Q: What does Boltzmann equation in PET-MAD, on a structure that the potential relaxed and DFT didn't give for MgWOF5 in P4/mmm (temperature: 300)?
A: The orientationally averaged κ$_{ph}$ at T = 300 K from the BTE with MLIP force constants is 6.44 W/(m·K), the phonon thermal conductivity in the direction of highest conductivity at 300 K from Boltzmann transport calculations with an ML potential is 11.02 W/(m·K), the lowest principal lattice thermal conductivity (LTC) at 300 K from a phonon BTE calculation with a machine learning potential (MLP) is 4.14 W/(m·K), the ratio of largest to smallest principal lattice thermal conductivity at 300 K from the phonon Boltzmann equation with a machine-learnt potential is 2.66, the isotopically pure mean κ$_L$ at 300 K (MLIP, BTE) is 6.47 W/(m·K) and the mean relative phonon linewidth at 300 K (BTE, machine-learning potential) is 4.92 %.

Q: What does Boltzmann equation in PET-MAD, on a structure that the potential relaxed and DFT didn't give for CsHfZrN$_3$ in No. 156 (temperature: 300)?
A: The orientationally averaged κ$_{ph}$ at T = 300 K from the BTE with MLIP force constants is 7.83 W/(m·K), the phonon thermal conductivity in the direction of highest conductivity at 300 K from Boltzmann transport calculations with an ML potential is 9.81 W/(m·K), the lowest principal lattice thermal conductivity (LTC) at 300 K from a phonon BTE calculation with a machine learning potential (MLP) is 3.87 W/(m·K), the ratio of largest to smallest principal lattice thermal conductivity at 300 K from the phonon Boltzmann equation with a machine-learnt potential is 2.53, the isotopically pure mean κ$_L$ at 300 K (MLIP, BTE) is 7.87 W/(m·K) and the fractional contribution of the wave-like channel to κ$_{ph}$ at T = 300 K from the BTE using a machine-learning potential (MLP) is 2.37 %.

Task: estimate the Boltzmann equation in PET-OMat, on a structure that the potential relaxed and DFT didn't result for NiGaAlO$_4$ in No. 91 (temperature: 300).
Answer: orientationally averaged κ$_{ph}$ at T = 300 K from the BTE with MLIP force constants 30.42 W/(m·K), phonon thermal conductivity in the direction of highest conductivity at 300 K from Boltzmann transport calculations with an ML potential 31.32 W/(m·K), lowest principal lattice thermal conductivity (LTC) at 300 K from a phonon BTE calculation with a machine learning potential (MLP) 29.97 W/(m·K), ratio of largest to smallest principal lattice thermal conductivity at 300 K from the phonon Boltzmann equation with a machine-learnt potential 1.04, isotopically pure mean κ$_L$ at 300 K (MLIP, BTE) 30.96 W/(m·K) and mean relative phonon linewidth at 300 K (BTE, machine-learning potential) 0.82 %

Task: estimate the Boltzmann equation in PET-MAD, on a structure that the potential relaxed and DFT didn't result for TiAuGa in No. 216 (temperature: 300).
Answer: orientationally averaged κ$_{ph}$ at T = 300 K from the BTE with MLIP force constants 15.38 W/(m·K), phonon thermal conductivity in the direction of highest conductivity at 300 K from Boltzmann transport calculations with an ML potential 15.38 W/(m·K), lowest principal lattice thermal conductivity (LTC) at 300 K from a phonon BTE calculation with a machine learning potential (MLP) 15.38 W/(m·K), ratio of largest to smallest principal lattice thermal conductivity at 300 K from the phonon Boltzmann equation with a machine-learnt potential 1.00, isotopically pure mean κ$_L$ at 300 K (MLIP, BTE) 15.51 W/(m·K) and mean relative phonon linewidth at 300 K (BTE, machine-learning potential) 1.02 %